DFT results

crystal  case  functional  remark  result
a-InGaZnO4 obtained at a quenching rate of 270 K ps⁻¹  O atom (bonded to 2 In and 1 Ga; 3.71 Å from the defect) at interstitial H (charge -1; as a hydroxyl; nearest metals Zn at 2.5 Å, In at 2.5 Å, In at 2.7 Å, Zn at 2.7 Å and Zn at 2.8 Å)  r²SCAN  such values missed their lab check; a learned potential made the glass; the structure isn't a minimum in HSE06; it may ionize in a larger cell; metals trap two of the electrons, and in HSE06 such forms are almost never as stable as charge +1; includes a lasting rearrangement of the glass  quadrupole coupling C_Q of ¹⁷O 5.67 MHz; field-gradient asymmetry η 0.54
aq. HO2⁻ oxidation of Si(OH)3-SiH3 (Si-Si bond, Si cluster model)  extra explicit H2O: 2, etchant: 1 mol/L, reaction type: multistep oxidation  B3LYP-D4/C-PCM  this method missed its lab check  Gibbs energy rise at 25 °C (between the two points that set ωB97M-V's barrier) 35.9 kJ/mol